{"formula": "Ti2MnRh", "sg": "P4/mmm, No. 123", "xc": "r2SCAN", "λ_dip (reflectance) [nm]": 630, "R_min at the reflectivity dip [%]": 55}
{"formula": "FePtAl2", "sg": "P4/mmm, No. 123", "xc": "r2SCAN", "Fe-projected spin moment magnitude from a calculation with spin-orbit coupling [μB]": 2.25, "total spin magnetic moment with spin-orbit coupling [μB per formula unit]": 2.01}